Computed values

monoclinic Zr3NaO6 (Cm) by r²SCAN => density of states within about 0.4 eV of the Fermi energy 0.334 states/eV per atom
monoclinic ZrBa2Li2S5 (C2/m), (010) surface, 4.0 Å film by HISS+SOC => calculated band gap 3.86 eV
orthorhombic NbSrNO2 (Ima2), Ge substituting for N, 1 in 6 by GGA-PBEsol => substitution energy E_sub 5.17 eV
Mo3MnGa2C2 (P3m1), neutral Mo vacancy (site 1 of 3), 32-atom cell, from the pure elements by BEEF-vdW (remark: doubtful: it includes the strain energy of another functional's geometry) => ΔE_f 1.49 eV
CdZn3Te4 (P1), Hg substituting for Cd, 1 in 4 by evGW0@r2SCAN => calculated maximum gap around the Fermi energy 1.958 eV, calculated electronic gap between occupied and empty levels 1.958 eV
triclinic Ti2Hf2Pb4SeO11 (P1), middle pair by PET-OMat-S (machine-learned potential) => pair interaction energy (negative = attractive) -0.974 eV
trigonal InYSe3 (P3m1), neutral H in an interstitial position, 35-atom cell by HSE06+D3(BJ) => calculated maximum gap around the Fermi energy 1.119 eV, calculated electronic gap between occupied and empty levels 0.000 eV
orthorhombic AgMo3 (Cmmm), (010) surface, 4.3 Å film by r²SCAN => work function φ 4.42 eV
Fe2RhPd9 (P4/mmm) by r²SCAN => density of states within about 0.4 eV of the Fermi energy 0.877 states/eV per atom, spin polarisation near the Fermi level -49.22 %, max. atomic spin moment m_s 3.593 Bohr magnetons
SrPdGa4 (Cmcm) by r²SCAN => density of states within about 0.4 eV of the Fermi energy 0.331 states/eV per atom, polycrystalline shear modulus in the Voigt-Reuss-Hill approximation 34.53 GPa, Young's modulus (Voigt–Reuss–Hill average) 88.07 GPa, polycrystalline Poisson's ratio ν (Hill average) 0.276, v_L (polycrystal) 4.084 km/s, transverse acoustic velocity v_T in polycrystalline form 2.273 km/s
trigonal Zn3CdS3Se (P3m1), neutral antisite Cd on the Zn sublattice (next to 1 S and 3 Se), 32-atom cell by HSE => calculated maximum gap around the Fermi energy 2.353 eV, calculated electronic gap between occupied and empty levels 2.353 eV
trigonal Al2TaHf3C2 (P3m1), Y substituting for Hf (site 2 of 3), 1 in 12 by r²SCAN => density of states within about 0.4 eV of the Fermi energy 0.333 states/eV per atom
monoclinic Ga3In4Sb7 (Cm), Zn substituting for In (site 1 of 4), 1 in 12 by r²SCAN => substitution energy E_sub 0.35 eV
monoclinic InZnRh4Sc2 (C2/m) by r²SCAN => mean atomic volume 15.6 A^3/atom
NbGe (P213) by GGA-PBEsol => density of states within about 0.2 eV of the Fermi energy 0.522 states/eV per atom
PtSr2Ba3, slab model of the (100) surface, about 9 Å thick (on the ordered crystal's own axes), with Rb for the outermost Ba by HSE => density of states within about 0.2 eV of the Fermi energy 0.726 states/eV per atom
NbZn7Se8 (Cm), close pair by BEEF-vdW (remark: doubtful: it includes the strain energy of another functional's geometry) => pair interaction energy (negative = attractive) -0.500 eV
orthorhombic In5NiPd6 (Immm), (001) surface, 12.9 Å film by LDA (remark: doubtful: it includes the strain energy of another functional's geometry) => surface energy σ 1.12 J/m²
rhombohedral MoZrTi2C4 (R3m), neutral antisite Mo on the Zr sublattice, 32-atom cell by r²SCAN => mean outward displacement of first-shell atoms from the defect site -0.080 Å, greatest distance moved by any host atom 0.161 Å
orthorhombic Sn3Ag12Sb (Fmm2) by PET-OMat-S (machine-learned potential) => E_form -0.02 eV/atom
orthorhombic Mo2NbTaS8 (Pmm2), neutral Mo vacancy defect (site 1 of 2), 24-atom cell by HSE06+D3(BJ) => density of states within about 0.4 eV of the Fermi energy 0.544 states/eV per atom
monoclinic Sn4Pt4Pd3Ni (Cm) by PET-OMat-S (machine-learned potential) => Debye temperature Θ_D from the average sound velocity 222.9 K
scotlandite (lead sulfite) by HSE06@PBE => calculated band gap 4.36 eV
orthorhombic Al2GaAuLa (Imm2), (100) surface, 8.6 Å film by LDA => density of states within about 0.2 eV of the Fermi energy 0.630 states/eV per atom